Computed values

According to r2SCAN+rVV10, Rb3NbPo2Se2 (Fmm2) has a valence-band separation Ev1 − Ev2 of 0.25 eV.
At the r²SCAN level, YRuGa2 (Pnma) shows a bulk modulus K of 117 GPa.
At the r²SCAN level, CrCoNi (Imm2) shows a 3d orbital population per Cr atom (occupied states) of 5.1, an occupied Cr 3d band center relative to the Fermi level of -2.31 eV, a 3d orbital population per Co atom (occupied states) of 7.7, an occupied Co 3d band center relative to the Fermi level of -2.51 eV, a 3d orbital population per Ni atom (occupied states) of 8.8 and an occupied Ni 3d band center relative to the Fermi level of -2.21 eV.
At the r²SCAN level, Sr4CaAg2 (P21/m) shows a 4d orbital population per Ag atom (occupied states) of 9.9 and an occupied Ag 4d band center relative to the Fermi level of -4.94 eV.